Calculated properties

r2SCAN+rVV10 gives the ligand transfer O* + SOF2 → O-SOF* + F*, which hands F to a top Hf atom (originally bonded to 6 O) on bare monoclinic HfO2(-111) (1.31 nm² cell) a F-Hf distance at the transition state (a bond that the reaction forms) of 2.14 Å, a S-O distance at the transition state (a bond that the reaction forms) of 1.71 Å, a S-F distance at the transition state (a bond that the reaction breaks) of 1.98 Å and a lower bound on the transition state's imaginary frequency of 128 cm-1.